Calculated properties

crystal; space group; method; remark; result
Sr₃Al₁₁; Immm; DFT-r2SCAN; -; "elastic stiffness constant C44 35.3 GPa; elastic stiffness constant C55 43.5 GPa; elastic stiffness constant C66 43.2 GPa"
Co2(TeO3)Cl2; P21/m; r2SCAN+U+rVV10; -; "elastic stiffness constant C11 119 GPa; elastic stiffness constant C12 38.9 GPa; elastic stiffness constant C13 45.8 GPa; elastic stiffness constant C22 135 GPa; elastic stiffness constant C23 26.9 GPa; elastic stiffness constant C33 56.9 GPa"
Zn₂InGa; Cmcm; DFT-r2SCAN; elastically unstable; "elastic stiffness constant C44 14.2 GPa; elastic stiffness constant C55 15.8 GPa; elastic stiffness constant C66 -3.0 GPa"
MgGa4S7; Pmn21; DFT-r2SCAN; -; "elastic stiffness constant C11 73.9 GPa; elastic stiffness constant C12 14.4 GPa; elastic stiffness constant C13 12.4 GPa; elastic stiffness constant C22 67.3 GPa; elastic stiffness constant C23 1.7 GPa; elastic stiffness constant C33 62.0 GPa"
Ba₂SrRhO₆; C2/m; DFT-r2SCAN; -; elastic stiffness constant C46 -12.4 GPa
Ca3Mn2O6; I4/mmm; r2SCAN+U; -; "elastic stiffness constant C11 291 GPa; elastic stiffness constant C12 117 GPa; elastic stiffness constant C13 64.4 GPa; elastic stiffness constant C33 203 GPa; elastic stiffness constant C44 67.9 GPa; elastic stiffness constant C66 105 GPa"
AgCuScF₆; C2/c; DFT-r2SCAN; -; "elastic stiffness constant C11 78.5 GPa; elastic stiffness constant C12 49.0 GPa; elastic stiffness constant C13 29.8 GPa; elastic stiffness constant C22 96.2 GPa; elastic stiffness constant C23 35.2 GPa; elastic stiffness constant C33 38.0 GPa"
ScPd₄Ga; C2/m; DFT-r2SCAN; -; elastic stiffness constant C46 -0.8 GPa
Na₂HgO₂; I4/mmm; DFT-r2SCAN; -; "elastic stiffness constant C11 83.4 GPa; elastic stiffness constant C12 19.2 GPa; elastic stiffness constant C13 23.8 GPa; elastic stiffness constant C33 190 GPa; elastic stiffness constant C44 12.8 GPa; elastic stiffness constant C66 24.1 GPa"
LiBH4; Pnma; DFT-r2SCAN; -; "elastic stiffness constant C44 1.2 GPa; elastic stiffness constant C55 10.4 GPa; elastic stiffness constant C66 6.4 GPa"
Zr₈C₃N₄; C2/m; DFT-r2SCAN; -; elastic stiffness constant C46 0.7 GPa
C₁₀H₆N₄O₅Zn; P-1; r2SCAN+rVV10; -; "elastic stiffness constant C24 -10.2 GPa; elastic stiffness constant C25 0.8 GPa; elastic stiffness constant C26 27.0 GPa; elastic stiffness constant C34 -28.3 GPa; elastic stiffness constant C35 9.0 GPa; elastic stiffness constant C36 8.3 GPa"